## Ni2MoO6 (space group P42/mnm)
r²SCAN+U results
net magnetization: 0.00 Bohr magnetons per atom

## triclinic RbIn3Al4Se8 (space group P1)
r²SCAN+rVV10 results
net magnetization: 0.00 Bohr magnetons per atom

## cubic Hf5Au4In3 (space group P-43m)
r²SCAN results
net magnetization: 0.08 Bohr magnetons per atom

## Th3Mo2Os5 (space group R-3m)
r²SCAN results
net magnetization: 0.00 Bohr magnetons per atom